Computed values

r2SCAN on HSE06 geometries run on wurtzite GaN [P63mc], F on N's site next to Mn on Ga's site, charge -1, spin 5/2, about C1 symmetry, nucleus: Mn with 3 N at 2.04 to 2.09 Å and 1 F at 2.09 Å, part of the defect and with the most spin (remark: transition-metal guests' couplings missed their lab check; the orbital term is left out, and may be large) finished: isotropic ⁵⁵Mn hyperfine coupling a = -54.4 MHz, axial ⁵⁵Mn hyperfine coupling b (A∥ = a + 2b) = -3.14 MHz
PBEsol on HSE06 geometries run on BN [F-43m], Mn on B's site, charge 0, spin 2, about D2d symmetry, nucleus: Mn with 4 N at 1.81 to 1.82 Å, part of the defect and with the most spin (remark: transition-metal guests' couplings missed their lab check; the ground state is unsure; the orbital term is left out, and may be large) finished: isotropic ⁵⁵Mn hyperfine coupling a = -63.4 MHz, axial ⁵⁵Mn hyperfine coupling b (A∥ = a + 2b) = 7.28 MHz
PBEsol on HSE06 geometries run on diamond cubic Si, Au substitutional paired with the Mn interstitial (Au_Si–Mnᵢ), charge -1, spin 5/2, about C3v symmetry, nucleus: Mn with 9 Si at 2.50 to 2.76 Å and 1 Au at 2.52 Å, part of the defect and with the most spin (remark: transition-metal guests' couplings missed their lab check; not a gapped ground state in this method; sensitive to the k-mesh; rough, as it's sensitive to the k-mesh; the orbital term is left out, and may be large) finished: isotropic ⁵⁵Mn hyperfine coupling a = -4.81 MHz, axial ⁵⁵Mn hyperfine coupling b (A∥ = a + 2b) = -5.07 MHz